Simulation summary

a rearranged form of amorphous Si3N4 with NH2 and NH, after replacing 1.7 NH2 per nm² by F, 1.16 nm² cell / r2SCAN+rVV10 (remark: from a provisional projection; one patch of a glass that a learned potential made) / average F–Si ICOHP of added F bonded to 1 Si -8.35 eV / ICOBI-derived mean bond order of F–Si bonds formed by added F having 1 Si in the first coordination shell 0.61